{"formula": "La2NiO4", "sg": "P42/ncm", "xc": "r2SCAN+U", "ρ [g/cm³]": 6.95, "energy above the convex hull of competing phases [meV per atom]": 10, "measured": "La2NiO4 (Fmmm): density 7.02 g/cm³ (powder, 298 K, from literature cell parameters, X-ray density)"}
{"formula": "MnAl15Sb12As4", "sg": "R3m", "xc": "r2SCAN+rVV10", "bulk modulus B [GPa]": 60}
{"formula": "La3SnO6(21-31)", "sg": "R-3", "xc": "r²SCAN", "remark": "perhaps lowered by a distortion", "surface energy γ [J/m^2]": 0.7}
{"formula": "Ge2AsTe6", "sg": "C2/c", "case": "C_i defect", "xc": "r2SCAN+rVV10", "interstitial carbon binding energy [eV]": -2.09, "ΔV on adding one C atom [Å^3]": 38.5, "ΔM_tot of the cell on adding one C atom [Bohr magnetons]": 0.00}
{"formula": "MgZrO3", "sg": "I4/mcm", "case": "(101) surface", "xc": "r²SCAN", "remark": "perhaps lowered by a distortion", "surface energy γ [J/m^2]": 0.1}
{"formula": "Hf2Zr2Co2In5", "sg": "Pbam", "xc": "r²SCAN", "maximum local magnetic moment [Bohr magnetons]": 1.31, "magnetic polarization J [T]": 0.00, "modulus of the electron spin polarization P(EF) [%]": 0.00, "energy gain of the FM state over the most stable alternative spin configuration [meV per magnetic atom]": -70.8}
{"formula": "BaCu3Sb2", "sg": "C2/m", "xc": "r²SCAN", "ρ [g/cm³]": 7.06, "energy above the convex hull of competing phases [meV per atom]": 44, "crystal binding energy relative to isolated atoms [eV atom⁻¹]": 3.55, "total DOS at the Fermi energy [per eV per atom]": 0.27}
{"formula": "VP4", "sg": "C2/c", "case": "interstitial Cl", "xc": "r²SCAN", "ΔV on adding one Cl atom [Å^3]": 32.2, "ΔM_tot of the cell on adding one Cl atom [Bohr magnetons]": 1}
{"formula": "Ce5Si3", "sg": "P63/mcm", "xc": "r2SCAN+rVV10", "volume [Å³ per atom]": 27}
{"formula": "BaSrZr2O6", "sg": "Cmmm", "xc": "r²SCAN", "ρ [g/cm³]": 5.77, "energy above the convex hull of competing phases [meV per atom]": 22, "crystal binding energy relative to isolated atoms [eV atom⁻¹]": 6.78}
{"formula": "Cs24Pr8InSb15O48", "sg": "P3m1", "xc": "r²SCAN", "formation energy per atom [eV atom⁻¹]": -2.1}
{"formula": "HfTi2N4", "sg": "Pnma", "xc": "HSE", "calculated energy band gap [eV]": 0.7}
{"formula": "silver tin diselenide", "sg": "R-3m", "xc": "r2SCAN+rVV10", "calculated energy band gap [eV]": 0.0}
{"formula": "Sc5GeS5", "sg": "C2/m", "xc": "r²SCAN", "formation energy per atom [eV atom⁻¹]": -2.0}
{"formula": "UCu2Si2", "sg": "I4/mmm", "xc": "r²SCAN", "elongation of the equilibrium crystal habit": 1, "flatness of the equilibrium crystal shape": 1.19, "area-weighted mean surface energy from the Wulff construction [J/m^2]": 1.575, "formation energy ΔEf for a 5 nm crystallite [eV atom⁻¹]": -0.233, "sphericity of the Wulff shape": 0.94}
{"formula": "Na2ZnSiS4", "sg": "I-4", "xc": "HSE", "formation energy per atom [eV atom⁻¹]": -1.1}
{"formula": "AgIn3As2S2", "sg": "P-4m2", "xc": "r2SCAN+rVV10", "bulk modulus B [GPa]": 61}
{"formula": "FeRhAs4", "sg": "P2/m", "xc": "r²SCAN", "net magnetic moment μ [μB/atom]": 0.0}
{"formula": "Bi3Ta12MoO36", "sg": "P1", "xc": "r²SCAN", "remark": "the magnetic order is undecided", "net magnetic moment μ [μB/atom]": 0.1}
{"formula": "Sr2Bi2Se5", "sg": "Pnma", "xc": "r2SCAN+rVV10", "modulus of rigidity (G) [GPa]": 15, "Young's modulus [GPa]": 40}
{"formula": "inverse spinel zinc orthostannate", "sg": "P4122", "xc": "r2SCAN, quasi-harmonic to first order", "average linear CTE at room temperature (r2SCAN) [10⁻⁶/K]": 7.3, "r2SCAN average linear TEC in the range 300–1000 K [10⁻⁶/K]": 8.7, "r2SCAN Grüneisen parameter γ at room temperature": 1.25, "αV BT (300 K, r²SCAN) [MPa/K]": 3.49}
{"formula": "D019 Co3Pt", "sg": "P63/mmc", "xc": "r²SCAN", "formation energy per atom [eV atom⁻¹]": -0.1}
{"formula": "Sr2Rh2Ga", "sg": "C2/c", "xc": "r²SCAN", "volume [Å³ per atom]": 23}
{"formula": "Y3IrO6", "sg": "R-3", "xc": "r²SCAN", "modulus of rigidity (G) [GPa]": 37, "Young's modulus [GPa]": 99}